Simulation summary

Mg2Cd5S6Se [#160] | r2SCAN | mean electron mass: 0.19 electron masses
PdCs2S2 [#36], (100) plane strained biaxially by -2.4% | PET-OMat-S (machine-learned potential) | volume: 29.7 Å³ per atom